Simulation summary

tetragonal AsPd5Sc (space group #123) | r2SCAN | elastic constant C33: 235.6 GPa | elastic constant C44: 66.45 GPa | Poisson's ratio (Hill average): 0.331 | longitudinal speed of sound in a polycrystal: 4.989 km/s | transverse speed of sound in a polycrystal: 2.508 km/s | elastic Debye temperature: 332.1 K
tetragonal Fe2NiSi (space group #123) | RPA@PBEsol (remark: doubtful: it includes the strain energy of another functional's geometry) | formation energy: -0.3 eV/atom
MgPdGa (space group I4mm) | WC | volume: 16 Å³/atom
YbFe2Ge2 (space group I4/mmm), spins alternating (110) planes | r2SCAN (remark: doubtful) | density of states within about 0.4 eV of the Fermi level: 2.664 states/eV per atom | largest spin moment on one atom: 2.632 μB